DFT results

| compound | symmetry | case | theory | remark | ²⁷Al isotropic hyperfine coupling constant [MHz] | ²⁷Al dipolar hyperfine coupling b (A∥ = a_iso + 2b) [MHz] |
|---|---|---|---|---|---|---|
| α-Al2O3 | R-3c | Y–Ga defect pair (Y(Al)–Ga(Al)), charge +1, spin 1/2, about C1 symmetry, nucleus: Al with 6 O at 1.80 to 2.02 Å, 2.0 Å from the atom with the most spin | r²SCAN on HSE06 geometries | the isotropic part lacks core polarization | -10.5 | 0.55 |